Calculated properties

Bi2Ta6O19 (P63/mcm, hexagonal)
functional: DFT (r2SCAN)
remark: has imaginary modes
phonon ω_min (imaginary modes negative): -426 cm^-1

SrLa3VO8 (Cmcm)
functional: DFT (r2SCAN)
remark: has imaginary modes
phonon ω_min (imaginary modes negative): -67 cm^-1
maximum phonon frequency: 892 cm^-1
highest zone-center longitudinal optical phonon frequency: 892 cm^-1

NbVO5 (Pnma)
functional: DFT (r2SCAN)
remark: has imaginary modes
phonon ω_min (imaginary modes negative): -38 cm^-1
maximum phonon frequency: 1049 cm^-1
highest zone-center longitudinal optical phonon frequency: 1049 cm^-1

Ag2AlSbTe4 (I-4, tetragonal)
functional: r²SCAN+rVV10
remark: has imaginary modes
phonon ω_min (imaginary modes negative): -24 cm^-1
maximum phonon frequency: 310 cm^-1
highest zone-center longitudinal optical phonon frequency: 300 cm^-1

Ba2GdNbO6 (Fm-3m)
functional: DFT (r2SCAN)
remark: has imaginary modes
phonon ω_min (imaginary modes negative): -102 cm^-1
maximum phonon frequency: 808 cm^-1

CaBi2S2F4 (I4/mmm)
functional: DFT (r2SCAN)
remark: has imaginary modes
phonon ω_min (imaginary modes negative): -76 cm^-1
maximum phonon frequency: 432 cm^-1
highest zone-center longitudinal optical phonon frequency: 431 cm^-1

YBiWO6 (P-31c, trigonal)
functional: DFT (r2SCAN)
remark: has imaginary modes
phonon ω_min (imaginary modes negative): -86 cm^-1
maximum phonon frequency: 786 cm^-1